compound & symmetry & case & theory & nearest S–Si separation [Å] & nearest S–Ru separation [Å] & S offset from the nearest ideal Si position [Å] \\
\hline
ruthenium monosilicide & Pm-3m & S_i, most favorable position, S surrounded by 2 Si and 4 Ru atoms & DFT (r2SCAN) & 2.07 & 2.20 & 1.48 \\